Computed values

HSE06 on r²SCAN+rVV10 geometries predicts that anion-doped polar o-ZrO2 with 3.12% of the anion sites occupied by N and 1.56% of the O sites vacant as charge compensation ((111) orientation, -2% equibiaxial strain, Zr32O61N2 simulation cell, homogeneous P reversal via Pbcm, O traversing the metal-ion planes) (remark: not checked against measurements) has a switching barrier of 164.7 meV per formula unit.

r²SCAN+rVV10 gives wurtzite-type GaN with chromium substituted on 16.7% of the cation sites (fully relaxed, one Ga40Cr8N48 SQS, lowest unconstrained polarization switching pathway found for 48 f.u.) (remark: not checked against measurements) a switching barrier of 120.1 meV per formula unit.

r²SCAN+rVV10 gives polar orthorhombic (Pca21) HfO2 with La on 12.5% of the cation sites and compensating vacancies on 3.12% of the O sites, with the dopants clustered on neighbouring sites (stress-free, Hf28La4O62 cell, uniform polarization reversal with oxygen crossing the cation planes, through Pbcm) (remark: not checked against measurements; the polar phase is strongly distorted) a switching barrier of 227.4 meV per formula unit, an energy of the reversed state relative to the start, with the dopants left in place of 0.1 meV per formula unit and a spontaneous polarization (half the charge switched along c) of 80.6 μC/cm².

r²SCAN+rVV10 gives Mg-doped polar orthorhombic Hf0.5Zr0.5O2 (Pca2₁) with Mg on 6.25% of cation sites and charge-compensating vacancies on 3.12% of O sites ((001) epitaxial film, +2% biaxial strain, alloy modeled by one Hf15Zr15Mg2O62 SQS, polarization reversal of 32 formula units along the lowest path found without constraints) (remark: not checked against measurements) a switching barrier of 21.7 meV per formula unit.

PBEsol gives Y-doped polar orthorhombic HfO2 (Pca2₁) with Y on 6.25% of cation sites and charge-compensating vacancies on 1.56% of O sites (film orientation (001), biaxial strain +1%, one Hf30Y2O63 SQS, switching path: uniform, polar ↔ spacer layer swap) (remark: not checked against measurements) a switching barrier of 33.0 meV per formula unit, an energy of the reversed state relative to the start, with the dopants left in place of 13.7 meV per formula unit and a spontaneous polarization (half the charge switched along c) of 46.1 μC/cm².

LDA predicts that wurtzite AlN co-doped with Li (8.33% of cation sites) and Si (16.7% of cation sites) (fully relaxed, one Al36Si8Li4N48 SQS, lowest unconstrained polarization switching pathway found for 48 f.u.) (remark: not checked against measurements) has a switching barrier of 92.3 meV per formula unit.

r2SCAN gives Ga-doped polar orthorhombic ZrO2 (Pca2₁) with Ga on 6.25% of cation sites and charge-compensating vacancies on 1.56% of O sites ((001) epitaxial film, 0% biaxial strain, alloy modeled by one Zr30Ga2O63 SQS, polarization reversal of 32 formula units along the lowest path found without constraints) (remark: not checked against measurements) a switching barrier of 20.4 meV per formula unit.

LDA predicts that polar orthorhombic (Pca21) HfO2 with N on 3.12% of the anion sites and compensating vacancies on 1.56% of the O sites ((111) film at -2% biaxial strain, Hf32O61N2 cell, uniform polarization reversal with oxygen crossing the cation planes, through Pbcm) (remark: not checked against measurements) has a switching barrier of 167.1 meV per formula unit, an energy of the reversed state relative to the start, with the dopants left in place of 24.4 meV per formula unit and a spontaneous polarization (half the charge switched along c) of 66.2 μC/cm².

r²SCAN+rVV10 predicts that wurtzite AlN co-doped with Ga (8.33% of cation sites) and Gd (8.33% of cation sites) (fully relaxed, one Al40Ga4Gd4N48 SQS, lowest unconstrained polarization switching pathway found for 48 f.u.) (remark: not checked against measurements) has a switching barrier of 78.1 meV per formula unit.

HSE06 on r²SCAN+rVV10 geometries gives polar orthorhombic (Pca21) ZrO2 ((011) film at -1% biaxial strain, uniform polarization reversal with oxygen crossing the cation planes, through Pbcm) (remark: not checked against measurements) a switching barrier of 162.4 meV per formula unit.

HSE06 on r²SCAN+rVV10 geometries gives Ba-doped polar orthorhombic Hf0.5Zr0.5O2 (Pca2₁) with Ba on 6.25% of cation sites and charge-compensating vacancies on 3.12% of O sites ((001) epitaxial film, -2% biaxial strain, alloy modeled by one Hf15Zr15Ba2O62 SQS, polarization reversal of 32 formula units along the lowest path found without constraints) (remark: not checked against measurements; the path passes a structure below both polar states) a switching barrier of 13.9 meV per formula unit.

r2SCAN gives Sc-doped polar orthorhombic HfO2 (Pca2₁) with Sc on 6.25% of cation sites and charge-compensating vacancies on 1.56% of O sites ((111) epitaxial film, -1% biaxial strain, alloy modeled by one Hf30Sc2O63 SQS, polarization reversal of 32 formula units along the lowest path found without constraints) (remark: not checked against measurements) a switching barrier of 26.8 meV per formula unit.

PBEsol gives cation-codoped polar orthorhombic ZrO2 containing Y (9.38% of cation sites) and V (9.38% of cation sites) (fully relaxed, one Zr26Y3V3O64 SQS, uniform shift-across (SA) switching path through Pbcm, O passing through the cation planes) (remark: not checked against measurements; the polar phase is strongly distorted) a switching barrier of 98.6 meV per formula unit, an energy of the reversed state relative to the start, with the dopants left in place of 9.7 meV per formula unit and a spontaneous polarization (half the charge switched along c) of 80.1 μC/cm².

HSE06 on r²SCAN+rVV10 geometries gives wurtzite Al0.67Sc0.33N in which Ti replaces 8.33% of the cations and C replaces 8.33% of the anions (stress-free, one Al28Sc16Ti4C4N44 SQS, homogeneous ferroelectric reversal along the path through the layered-hexagonal nonpolar reference) (remark: not checked against measurements) a switching barrier of 63.7 meV per formula unit.

HSE06 on r²SCAN+rVV10 geometries predicts that Sc-doped polar orthorhombic Hf0.5Zr0.5O2 (Pca2₁) with Sc on 12.5% of cation sites and charge-compensating vacancies on 3.12% of O sites ((001) thin film, in-plane biaxial strain -2%, one Hf14Zr14Sc4O62 quasirandom supercell, homogeneous ferroelectric switching with the path passing through the tetragonal polymorph) (remark: not checked against measurements; the polar phase is strongly distorted) has a switching barrier of 21.1 meV per formula unit.

PBEsol gives HfO2 (Pca2₁) doped with Ce at 12.5% of the cation sublattice (film orientation (001), biaxial strain +2%, one Hf28Ce4O64 SQS, switching path: uniform, polar ↔ spacer layer swap) (remark: not checked against measurements) a switching barrier of 16.4 meV per formula unit, an energy of the reversed state relative to the start, with the dopants left in place of 4.4 meV per formula unit and a spontaneous polarization (half the charge switched along c) of 42.1 μC/cm².

r²SCAN+rVV10 gives ZrO2 (Pca2₁) doped with Ce at 12.5% of the cation sublattice (uniform cation-plane-crossing switching path through Pbcm (oxygen crosses), (001) film, ε_biax = +2%, one quasirandom Zr28Ce4O64 cell) (remark: not checked against measurements) a switching barrier of 137.1 meV per formula unit, an energy of the reversed state relative to the start, with the dopants left in place of -0.2 meV per formula unit and a spontaneous polarization (half the charge switched along c) of 73.5 μC/cm².

PBEsol gives yttrium-substituted HfO2 in the ferroelectric o-phase (Pca21) with a cation doping level of 12.5%, a compensating vacancy concentration of 3.12% of O sites and sequential dopant filling of adjacent (001) cation layers (mechanically free, Hf28Y4O62 cell, homogeneous polarization reversal along the pathway through the tetragonal polymorph) (remark: not checked against measurements; a more distorted form of the stress-free polar phase is lower) a switching barrier of 32.3 meV per formula unit and an energy of the reversed state relative to the start, with the dopants left in place of 10.8 meV per formula unit.

r2SCAN gives wurtzite AlN with Zn on 8.33% of the cation sites and Zr on 8.33% of the cation sites ((0001) film at -3% biaxial strain, one quasi-random Al40Zn4Zr4N48 cell, uniform polarization reversal through the layered hexagonal structure) (remark: not checked against measurements) a switching barrier of 581.4 meV per formula unit, an energy of the reversed state relative to the start, with the dopants left in place of 5.3 meV per formula unit and a spontaneous polarization (half the charge switched along c) of 141.0 μC/cm².

r2SCAN predicts that polar o-phase HfO2 (Pca21, No. 29) with S at an anion-site fraction of 3.12% (stress-free conditions, Hf32O62S2 computational cell, 32 formula units reversing polarization by the lowest-barrier unconstrained path located) (remark: not checked against measurements; the saddle is unconfirmed) has a switching barrier of 39.8 meV per formula unit.

r²SCAN+rVV10 gives cation-codoped polar orthorhombic ZrO2 containing Si (3.12% of cation sites) and Ce (3.12% of cation sites) (stress-free, one Zr30SiCeO64 SQS, homogeneous ferroelectric reversal along the tetragonal-mediated path) (remark: not checked against measurements; the path passes a structure below both polar states; probably an upper bound) a switching barrier of 8.2 meV per formula unit.

LDA predicts that polar orthorhombic (Pca21) Hf0.5Zr0.5O2 with Tm on 6.25% of the cation sites and compensating vacancies on 1.56% of the O sites (stress-free, one quasi-random Hf15Zr15Tm2O63 cell, uniform polarization reversal through the tetragonal structure) (remark: not checked against measurements) has a switching barrier of 39.2 meV per formula unit, an energy of the reversed state relative to the start, with the dopants left in place of 11.8 meV per formula unit and a spontaneous polarization (half the charge switched along c) of 51.6 μC/cm².

PBEsol gives polar orthorhombic (Pca21) Hf0.5Zr0.5O2 with Gd on 12.5% of the cation sites and compensating vacancies on 3.12% of the O sites ((001) film at -2% biaxial strain, one quasi-random Hf14Zr14Gd4O62 cell, lowest unconstrained path found for polarization reversal in 32 formula units) (remark: not checked against measurements) a switching barrier of 48.2 meV per formula unit.

LDA predicts that Zn-doped polar orthorhombic Hf0.5Zr0.5O2 (Pca2₁) with Zn on 3.12% of cation sites and charge-compensating vacancies on 1.56% of O sites (film orientation (001), biaxial strain -2%, one Zr16Hf15ZnO63 SQS, switching path: uniform, polar ↔ spacer layer swap) (remark: not checked against measurements) has a switching barrier of 57.3 meV per formula unit, an energy of the reversed state relative to the start, with the dopants left in place of 26.1 meV per formula unit and a spontaneous polarization (half the charge switched along c) of 57.9 μC/cm².